Computed values

Task: estimate the r2SCAN+D3(BJ)-ATM result for orthorhombic potassium rubidium fluoride KRbF4 (#65) (remark: doubtful: the cell and its end members may not have kept one structure).
Answer: energy of mixing from RbF2 and KF2 in the I4/mmm structure 8.488 meV/atom